Calculated properties

| Compound | Symmetry | System | Theory | Remark | Result | experiment |
|---|---|---|---|---|---|---|
| tetragonal IrMo | No. 123 | at the lattice parameters of VIr | AM05 | - | calculated energy gap 0.0 eV | unstrained IrMo (Pmma): band gap = 0 eV (a metal, no gap) |
| rhombohedral GaAlBaB₂O₇ | No. 146 | - | GGA-PBEsol | - | volume 15 Å3/atom | - |
| CaTi2Ga4 | I4/mmm | - | vdW-DF3-opt2 | - | volume 18 Å3/atom | - |
| tetragonal AlRh₂Mg | No. 123 | - | r2SCAN+rVV10 | - | calculated energy gap 0.0 eV | - |
| Be2SeTe | I-42d | - | GFN1-xTB (tight binding) | - | bulk modulus K 85 GPa | - |
| half-Heusler HfPtGe | F-43m | +1.6% biaxial strain in the (111) plane | mTASK | - | calculated energy gap 1.3 eV | - |
| rhombohedral Cu₂InBa | No. 160 | - | SevenNet-l3i5 (machine-learned potential) | - | volume 26 Å3/atom | - |
| VZrCN | P4/nmm | on the lattice of VTiCN | GGA-PBEsol | - | DOS within ~0.2 eV of E_F 0.460 states/eV per atom | - |
| BaNbCuAs2 | I-4m2 | - | MACE-MPA-0 (machine-learned potential) | - | bulk modulus K 72 GPa | - |
| trigonal Y₂LaNC₂ | No. 164 | (0001) biaxial strain, ε = +2% | PET-OMAD-S (machine-learned potential) | without LO-TO splitting | top zone-centre optical mode 446 cm⁻¹ | - |
| PbCaF4 | I41/amd | - | optB86b-vdW | doubtful: it includes the strain energy of another functional's geometry | formation energy from the elements -3.3 eV per atom | - |
| rhombohedral Sn₂AlLiO₆ | No. 146 | - | r²SCAN | - | effective mass of electrons 0.34 m₀ | - |
| tetragonal CuBaGe₃ | No. 107 | - | MACE-MPA-0 (machine-learned potential) | - | volume 22 Å3/atom | - |
| cubic In₃CoBa | No. 221 | at the lattice parameters of BaRuIn₃ | GGA-PBEsol | - | DOS within ~0.2 eV of E_F 0.663 states/eV per atom; largest local magnetic moment (spin contribution) 0.000 μB; direction-averaged Drude plasma frequency 2.093 eV; orientation-averaged ρλ product 37.76 10⁻¹⁶ Ω m² | - |
| trigonal Co₂CaO₆ | No. 162 | - | HSE | - | net magnetic moment μ 0.4 μB per atom | - |
| rhombohedral Zn₃CdO₄ | No. 166 | - | MACE-MPA-0+D3(BJ) (machine-learned potential) | - | volume 11 Å3/atom | - |
| rhombohedral Co₄As₃PSeS₃ | No. 146 | - | HSE | - | max. Γ phonon freq. (computed cell) 425.8 cm⁻¹; ΔH_mix relative to Co₄P₄SeS₃ (R3) and Co₄As₄SeS₃ (R3) -1.419 meV per atom | - |
| tetragonal Ga₂MgSiN₄ | No. 121 | (001) biaxial strain, ε = +1.5% | r2SCAN0 | - | calculated energy gap 5.1 eV | - |
| hexagonal BeKP | No. 187 | - | DFT-LDA | - | calculated direct gap E_g,dir 1.241 eV | - |
| BeCd2Te3 | Cc | - | AK13 | - | average electronic part of the relative permittivity 6.718; zero-frequency electronic refractive index (directional average) 2.592 | - |
| rhombohedral Mn₃CrMo₂ | No. 166 | (0001) biaxial strain, ε = +0.5% | BLYP | - | volume 13 Å3/atom | - |
| tetragonal InHf | No. 129 | - | SevenNet-0 (machine-learned potential) | doubtful: it relaxed to a cell whose proportions differ from the given one's by over 8% | volume 23 Å3/atom | - |
| monoclinic Al₂AuPt₃Mg₄ | No. 5 | - | HISS | - | volume 18 Å3/atom | - |
| rhombohedral Pb₂TlKBr₆ | No. 146 | - | HSE | - | calculated energy gap 3.2 eV | - |
| Zr6PtPd | Pm-3 | - | GGA-PBEsol | - | bulk resistivity at room temperature 72 μΩ-cm | - |
| PtPbBiO6 | P312 | +1.2% biaxial strain in the (0001) plane | r²SCAN | - | DOS within ~0.2 eV of E_F 0.312 states/eV per atom; E(ε) − E(0) 2.779 meV per atom; average in-plane stress (σ_xx + σ_yy)/2 (tensile > 0) 2.665 GPa | - |
| monoclinic SnSi₃Ge₆ | No. 8 | - | SevenNet-0 (machine-learned potential) | without LO-TO splitting | top zone-centre optical mode 337 cm⁻¹ | - |
| trigonal BaCa₂Te₃ | No. 164 | - | r²SCAN | without LO-TO splitting | top zone-centre optical mode 211 cm⁻¹ | - |
| monoclinic Sc₄S₇O | No. 8 | - | r²SCAN | - | volume 19 Å3/atom | - |
| orthorhombic CdLi₂SiSe₂Te₂ | No. 42 | - | HSE | - | calculated energy gap 1.8 eV | - |
| rhombohedral InScN₂ | No. 166 | (0001) plane strained biaxially by +1.5%, remaining dimensions unchanged | GGA-PBEsol | - | E(ε) − E(0) 7.792 meV per atom; average in-plane stress (σ_xx + σ_yy)/2 (tensile > 0) 6.896 GPa | - |
| NaRa2O6Br | Fm-3m | -1.5% biaxial strain in the (001) plane, other dimensions held | PET-MAD-S 1.6+D3(BJ) (machine-learned potential) | - | lowest zone-centre optic mode frequency (negative when imaginary) 87.64 cm⁻¹ | - |